Computed values

We ran RPBE on substitutional Ni on the Ru site at the Σ7(321)[-111] symmetric tilt grain boundary in CsCl-type RuAl (number of solute atoms per unit GB area = 1.0 nm⁻²) (remark: not checked against measurements) and found that its segregation energy from the same sort of site in bulk RuAl (negative if bound) (most stable site) is -0.45 eV.

We ran r2SCAN+rVV10//rev-vdW-DF2 on solid Cu3(C9H24N3Si2)2(hmds) (C9H24N3Si2 has SMILES CN(C)C(=N[Si](C)(C)C)[N-][Si](C)(C)C) (molecular crystal, SG C2/c, 2 f.u./primitive cell) (remark: the same calculation in rev-vdW-DF2 missed its lab check on differences between like compounds) and found that its static sublimation energy (no vibrations) is 176.4 kJ/mol and its sublimation enthalpy at 298 K is 174.5 kJ/mol.

When a C atom (in CO; bonded to O, and to 4 Ta of the surface) of the adsorbed product of the step W(CO)5* → W(CO)4* + CO* (earlier: W(CO)6 dissociates at its bond to CO) on pristine tantalum (110) substrate (surface coverage 0.81 nm⁻²) is calculated with RPBE ΔSCF on r2SCAN+rVV10 geometries (remark: its lab check passed, but had no case like this; the product may have lower forms), the core-level C 1s binding energy (from the Fermi level, calibrated to one measured line) is 284.12 eV.

We ran DFT (r2SCAN) on a Si vacancy near the SiO2/Si0.5Ge0.5(001) interface (Si0.5Ge0.5 strained to Si) (d = 7.9 Å from interface 1 into Si0.5Ge0.5, Ge_2Si_2 coordination, Fermi level at the Si0.5Ge0.5 valence-band maximum, Si reference) (remark: one site in one model; the defect moves or rebonds away from this site; not checked against measurements) and found that its formation energy (charge -3) is 4.21 eV.

When the etch step (*O)SiCl3 + HCl(g) + H2O(g) → *OH + H2O(g) + SiCl4(g) (HCl breaking the last Si-O back bond, with H2O as the proton's relay; once the site has reacted with 2 HCl) on α-cristobalite SiO2(101) with 4.9 Cl per nm² (1.63 nm² cell) is calculated with r2SCAN+rVV10 (remark: not checked against measurements), the co-adsorption energy of both molecules before reaction (negative if bound) is -0.71 eV, the reaction energy (from the separated reactants to the separated products) is 0.40 eV, the reaction energy (from the separated reactants to the adsorbed products, before desorption) is -0.73 eV and the desorption energy of both gaseous products is 1.12 eV.

When a vacancy–Ta defect pair (V_{Zr}–Ta_{Hf}) in HZO (HfZrO4) (space group #7) (ordered alloy, lowest-energy configuration for each charge state) is calculated with hybrid DFT (HSE06) (remark: the supercell may bias an open shell's anisotropy; not checked against measurements), the lowest principal value of the elastic dipole (positive if it expands the crystal) (charge -4, Fermi level at the valence band top) is 1.8 eV, the middle principal value of the elastic dipole (positive if it expands the crystal) (charge -4, Fermi level at the valence band top) is 17.3 eV and the highest principal value of the elastic dipole (positive if it expands the crystal) (charge -4, Fermi level at the valence band top) is 18.6 eV.

We ran hybrid DFT (HSE06) on an interstitial O atom close to the interface of a-Al2O3 with bixbyite-type In2O3(001) (7.5 Å into the bixbyite In2O3 from interface 1, bonded to 1 In + 2 O at charge +2, bonded to 4 In at charge -2) (remark: one site in one model; the defect moves or rebonds away from this site; its depth differs with its charge; this method missed its lab check; includes rebonding) and found that its mass-weighted displacement ΔQ between the charge states (0/-2) is 17.6 amu^½ Å.

We ran r2SCAN+rVV10 on Hf0.5Zr0.5O2:(Si,Ce) in the polar Pca2₁ phase, on 3.12% and 3.12% of cation sites respectively (fully relaxed (zero stress), one Hf15Zr15SiCeO64 SQS realization, single ferroelectric domain, Voigt axes 1 ∥ long lattice vector and 3 ∥ P counted from fluorite) (remark: not checked against measurements) and found that its elastic constant C11 is 381 GPa, its elastic constant C22 is 385 GPa, its elastic constant C33 is 369 GPa, its elastic constant C23 is 131 GPa, its elastic constant C13 is 115 GPa and its elastic constant C12 is 150 GPa.

We ran hybrid DFT (HSE06) on Te on O's site in wurtzite ZnO (space group P63mc) (net spin 0 μB at charge +6 and 1 μB at charge +5) (remark: the same atoms are lower as another defect; it has rearranged away from the named sites; one charge is never the lowest (negative U); an unsure charge correction; one vibration describes it poorly; from an extrapolated curve; such barriers missed their lab check, and real ones can be far lower) and found that its classical capture barrier from the configuration-coordinate curves (electron capture at charge +6) is 0.24 eV, its Marcus capture barrier (electron capture at charge +6) is 0.09 eV and its Marcus capture barrier (hole capture at charge +5) is 0.14 eV.

When the reaction Si-N + HCl → Si-Cl + H-N of one molecule with one Si-N bond in amorphous Hf2Si2O5N2 (at one 1.72 Å bond picked as typical, with the attacked Si bonded to 2 O and 2 N, and the leaving N to 3 Si at angles of 109° and 128° to the bond, in the product) is calculated with r2SCAN+rVV10 (remark: a learned potential made the glass; other bonds change too; the attacked bond doesn't fully break), the Bader charge of the attacked Si is 3.11 e, the Bader charge of the leaving N is -2.09 e, the Bader charge of the molecule's Cl is -0.74 e and the Bader charge of the transferred H is 0.52 e.

When an O atom (bonded to 1 In and 2 Ga; 2.77 Å from the defect) at an O vacancy holding one H (charge +1; as H on metal; the missing O was bonded to 1 In and 2 Ga; nearest metals Ga at 1.7 Å, In at 2.2 Å, Ga at 2.4 Å, In at 3.2 Å and Ga at 3.6 Å) in In-Ga-O in the amorphous phase (In:Ga at. ratio 1:2) is calculated with HSE06 on r2SCAN geometries (remark: such values missed their lab check; a learned potential made the glass), the quadrupole coupling C_Q of ¹⁷O is 5.57 MHz.

We ran rev-vdW-DF2//r2SCAN+rVV10 on CF2* on bixbyite Y2O3(111) fluorinated to 9.3 F per nm² (intact molecule, surface coverage 0.52 nm^-2) (remark: not checked against measurements; one of several forms of this termination; at best metastable, as a reacted form is lower in r2SCAN+rVV10) and found that its adsorption energy (negative if bound) is -1.59 eV.

We ran HSE06-D3(BJ)//r2SCAN+rVV10 on the etch step (*GeH)(*Si)2Si(OH) + HF(g) + H2O(g) → (*GeH)(*Si)2SiF + H2O(g) + H2O(g) (HF replacing OH, with H2O as the proton's relay) on Si0.5Ge0.5(100), with OH on each dimer's Si and H on its Ge, on alternate sides of the row (at the Si that starts bonded to O at 1.66, Si at 2.35, Si at 2.36 and Ge at 2.47 Å, whose 1.66 Å bond breaks, 1.22 nm² cell) (remark: r2SCAN+rVV10 missed its lab check on barriers; one random arrangement of the alloy; the saddle covers only part of the step) and found that its activation barrier (from the adsorbed state) is 0.78 eV, its transition-state energy (relative to the separated reactants) is -0.49 eV, its reverse barrier (from the adsorbed products) is 0.65 eV and its overall barrier (largest rise from any state to a later one, desorption included) is 0.93 eV.

We ran DFT (PBEsol) on the band of the C-C stretch of CH3 bonded to C (mixed with the C-C stretch of CH bonded to two C; the higher in wavenumber of 2 such; 2 modes per cell) at the reacting site after the step Si-H* + Ir(acac)3 → Si-Ir(acac)2* + Hacac on H/Si(100)-(2×1) at 1 ML coverage (one H on each dimerized Si) (in-plane cell area of 1.2 nm²) (remark: not checked against measurements; the product may have lower forms) and found that its infrared intensity (per cell, field normal to the surface) is 1.7 km/mol.

We ran PBEsol on r2SCAN geometries on Sn diffusion via vacancies in titanium nitride (TiN) (space group #225) (substitutional on the N site, paired with V_N) (remark: not checked against measurements; activation energies built on it missed their lab check) and found that its migration barrier (in all three dimensions) is 3.10 eV and its top of the highest hop in which the guest moves (above the lowest guest-vacancy pair) is 1.74 eV.

We ran TASK on substitutional Ga on the As site near the interface of Al2O3 on cation-terminated In0.5Ga0.5As(001) (5.0 Å deep in In0.5Ga0.5As, measured from interface 1 (upper cation-terminated (001) face of In0.5Ga0.5As against Al2O3), 2 Ga + 2 In neighbours) (remark: one site in one model; the same calculation in HSE06 missed its lab check) and found that its effective correlation energy U (charge -1) is 0.41 eV.

When argon at the coincidence-lattice interface between the (111) face of Cu and the (0001) face of Ru (1 solute per 0.72 nm², 13:12 surface unit cell match, twist angle 16.1°, Ru strain -2.7% and -2.7%) is calculated with DFT (PBEsol) (remark: the same calculation in r2SCAN missed its lab check; an idealized interface, with no sites tried inside the Ru; the conductor would break within itself first), the Rice-Wang change in the work of separation per solute atom (negative if embrittling) (solute on the Cu fracture surface) is -5.33 eV.

We ran r2SCAN with half a core hole on an O atom (neighbours In at 2.07 Å (which has 4 O), In at 2.11 Å (5 O), In at 2.14 Å (5 O); 2.1 Å from the defect) at an O vacancy (charge +2; the missing O was bonded to 4 In; nearest metals In at 2.2 Å, In at 2.6 Å, In at 2.7 Å, In at 2.8 Å and In at 3.6 Å) in In2O3 with an amorphous structure (remark: such values missed their lab check; a learned potential made the glass; includes a lasting rearrangement of the glass) and found that its shift of the onset of the O K-edge absorption (relative to the same atom without the defect) is 0.27 eV and its shift of the centroid of the O K-edge absorption (relative to the same atom without the defect) is -0.19 eV.

When Te replacing O (Te_{O}) in monoclinic zirconia (charge -1, spin 1/2, on the O site with 3 Zr at a mean 2.09 Å, about C1 symmetry, nucleus: Zr with 7 O at 2.04 to 2.30 Å, 3.07 Å from the atom with the most spin) is calculated with hybrid DFT (HSE06) (remark: not checked against measurements), the quadrupole coupling eQVzz/h of ⁹¹Zr is 4.49 MHz and the field-gradient asymmetry η is 0.54.

When Co_4 cluster on the clean IrO2(110) surface (most stable configuration found, no reaction with the surface) is calculated with r2SCAN+rVV10 (remark: this method missed its lab check; may include a change of the surface itself; rests on an intact structure that is metastable against reacting with the surface; the thin slab distorts), the energy to detach one atom as an isolated adatom is 0.72 eV.

When an O atom (bonded to 3 Ga; 3.27 Å from the defect) at interstitial H (charge -1; as a hydroxyl; nearest metals Ga at 2.4 Å, Ga at 2.4 Å, Ga at 2.5 Å, In at 2.6 Å and Ga at 2.8 Å) in amorphous oxide with a metal composition of In:Ga:Zn = 1:4:1 is calculated with HSE06 on r2SCAN geometries (remark: such values missed their lab check; a learned potential made the glass; metals trap two of the electrons, and in HSE06 such forms are almost never as stable as charge +1; includes a lasting rearrangement of the glass), the quadrupole coupling C_Q of ¹⁷O is 6.62 MHz.

When gaseous B(CF3)2 (name: bis(trifluoromethyl)boron) is calculated with binary-encounter-Bethe (BEB) theory on G0W0 levels//ωB97X-D3(BJ) (remark: not checked against measurements), the total electron-impact ionization cross section at 12 eV is 0.0649 Å², the total electron-impact ionization cross section at 15 eV is 0.264 Å², the total electron-impact ionization cross section at 20 eV is 1.46 Å², the total electron-impact ionization cross section at 30 eV is 4.85 Å², the total electron-impact ionization cross section at 50 eV is 8.81 Å² and the total electron-impact ionization cross section at 70 eV is 10.5 Å².

We ran r2SCAN molecular dynamics on one impact of a neutral 5 eV H atom on reconstructed, unterminated β-Si3N4(0001) slab (normally incident, aimed 1.78 Å from N at depth 0.8 Å and 0.46 Å from Si at depth 1.9 Å, substrate temperature 0 K, depths relative to the highest substrate atom, negative above it) (remark: one trajectory, not a mean) and found that its distance from the projectile to its nearest atom (at 0.3 fs) is 2.86 Å, its distance from the projectile to its nearest atom (at 2.3 fs) is 2.40 Å, its distance from the projectile to its nearest atom (at 4.3 fs) is 2.03 Å, its distance from the projectile to its nearest atom (at 6.4 fs) is 1.51 Å, its distance from the projectile to its nearest atom (at 8.7 fs) is 1.11 Å and its distance from the projectile to its nearest atom (at 10 fs) is 1.24 Å.

When a neutral Ti vacancy (V_{Ti}) in titanium carbide (TiC) (space group #225) (element-rich limits at μi = μi(pure element) or where a vacancy formation energy reaches zero, other compounds neglected) is calculated with PBEsol on r2SCAN geometries (remark: not checked against measurements; the vacancy reconstructs), the formation energy (Ti-rich) is 4.61 eV and the formation energy (C-rich) is 3.94 eV.